Simulation summary

Q: What does r2SCAN+U give for triclinic LiCo(PO<sub>4</sub>)F [P-1]?
A: The shear modulus is 53 GPa and the Young's modulus is 133 GPa.

Task: estimate the DFT (r2SCAN) result for orthorhombic Ti<sub>2</sub>SnO<sub>6</sub> [Pbcn].
Answer: shear modulus 96 GPa and Young's modulus 252 GPa

Task: estimate the DFT (r2SCAN) result for Hf6CN5 [C2/m].
Answer: shear modulus 177 GPa and Young's modulus 436 GPa

Task: estimate the DFT (PBEsol) result for orthorhombic Hf<sub>2</sub>TiPt<sub>3</sub>Zn<sub>3</sub> [Cmcm].
Answer: shear modulus 58 GPa and Young's modulus 156 GPa

Q: What does r2SCAN+D4 give for trigonal PtBi<sub>6</sub>Te<sub>2</sub> [P-3m1]?
A: The shear modulus is 17 GPa and the Young's modulus is 44 GPa.

Q: What does DFT (r2SCAN) give for orthorhombic BaLu<sub>2</sub>S<sub>4</sub> [Pnma]?
A: The shear modulus is 39 GPa and the Young's modulus is 98 GPa.

Task: estimate the r2SCAN+rVV10 result for orthorhombic InAsS [Pnma].
Answer: shear modulus 20 GPa and Young's modulus 50 GPa

Q: What does DFT (r2SCAN) give for triclinic Ba<sub>2</sub>SrAg<sub>3</sub>Cu<sub>3</sub>Si<sub>3</sub>Te<sub>12</sub> [P1]?
A: The shear modulus is 17 GPa and the Young's modulus is 44 GPa.

Task: estimate the DFT (r2SCAN) result for Mg17HgSi9 [P31m].
Answer: shear modulus 49 GPa and Young's modulus 115 GPa

Task: estimate the DFT (PBEsol) result for hexagonal Co<sub>3</sub>Be<sub>3</sub>SiB<sub>2</sub> [P-62m].
Answer: shear modulus 109 GPa and Young's modulus 282 GPa

Task: estimate the r2SCAN+rVV10 result for GaAlN2 [Pmc21].
Answer: shear modulus 122 GPa and Young's modulus 306 GPa

Task: estimate the DFT (r2SCAN) result for rhombohedral Cu<sub>3</sub>Mg<sub>2</sub>SbO<sub>6</sub> [R-3c].
Answer: shear modulus 55 GPa and Young's modulus 144 GPa